Calculated properties

1. ZrZnH6 (space group R-3m, #166), P = 5 GPa: GGA-PBEsol ΔV/V_0 -4.305 %
2. Pb3Ge2Te5 (space group R-3m, #166): DFT-LDA E_form -0.23 eV per atom
3. CaAl2Si2-type Cd2BaAs2: GGA-PBEsol volume 26.7 Å3/atom
4. TiAl2SrO6 (space group R32, #155), P = 7.5 GPa: PW91 volume 9.9 Å3/atom
5. Al5Co3Ru2 (space group P-6m2, #187): GGA-PBE DOS within ~0.2 eV of E_F 0.844 states/eV per atom, spin polarization near the Fermi level -13.05 %, largest atomic spin magnetic moment 1.014 μB
6. Sn2CGe (space group Cm, #8): revPBE+D3(BJ) DOS within ~0.2 eV of E_F 0.076 states/eV per atom
7. SiO2 (space group P6422), +1.5% biaxial strain in the (0001) plane: PET-OMat-S (machine-learned potential) lowest optical-branch frequency at the BZ center (negative for an imaginary mode) -69.21 cm⁻¹
8. LuPd3 (space group Pm-3m): revPBE DOS within ~0.2 eV of E_F 0.536 states/eV per atom, ⟨v_F⟩ 4.326 10⁵ m/s
9. HgTi2C2 (space group P4mm, #99), -1.5% axial strain in the [110] direction: GGA-PBE a-axis lattice constant 3.984 Å, c-axis lattice parameter 5.372 Å, crystallographic density D_x 6.240 g/cm^3, mean distance to the closest neighbouring atom 2.102 Å, minimum first-shell distance around Hg 2.223 Å, longest Hg–X distance (X = first-shell neighbor) 2.223 Å
10. Co3Ir (space group R-3m, #166): GGA-PBEsol DOS within ~0.2 eV of E_F 1.340 states/eV per atom, ⟨v_F⟩ 2.850 10⁵ m/s, spin polarization near the Fermi level -37.46 %, largest atomic spin magnetic moment 1.814 μB
11. NiZrSi2 (space group Pmn2_1, #31), -0.75% biaxial strain parallel to (100): SevenNet-0 (machine-learned potential) volume 14.3 Å3/atom
12. PtHfS4 (space group P2/m, #10), -4.5% axial strain in the [001] direction: revTPSS (remark: doubtful) CBM effective mass 0.44 m_0